With SevenNet-l3i5 (machine-learned potential), we obtain for BaLaZn2Si2 (space group P-3m1) a G_Hill of 23.81 GPa, an aggregate Young's modulus Y (VRH) of 62.53 GPa, a single-crystal elastic constant C11 of 103.9 GPa, a single-crystal elastic constant C12 of 41.58 GPa, a single-crystal elastic constant C13 of 38.95 GPa and a single-crystal elastic constant C33 of 67.24 GPa. With DFT-PBEsol, we obtain for WPt (space group Pmma) a N(E) within ~0.2 eV of EF of 0.650 states/eV per atom, a mean Fermi speed of 4.024 10⁵ m/s, a G_Hill of 164.5 GPa, an aggregate Young's modulus Y (VRH) of 422.9 GPa, a direction-averaged Drude plasma frequency of 5.142 eV and a bulk resistivity × MFP, directional mean of 9.758 10⁻¹⁶ Ω m².